Computed values

## Ca3Rh4Si4 (space group I-43m)
DFT-r2SCAN results
4d orbital population per Rh atom (occupied states): 8.5
normalized first moment of the occupied Rh 4d projected density of states about EF: -3.23 eV
3p orbital population per Si atom (occupied states): 3.0
normalized first moment of the occupied Si 3p projected density of states about EF: -3.37 eV